Computed values

Sr2Hg4TlIn in R-3m, -1.2% uniaxial strain along [0001] by DFT-PBEsol -> lattice constant a 5.306 Å, lattice constant c 25.64 Å, density 10.33 g/cm³, mean distance to the nearest neighbour 3.181 Å, shortest distance from Hg to its first shell of neighbours 3.148 Å, longest distance from Hg to its first shell of neighbours 3.715 Å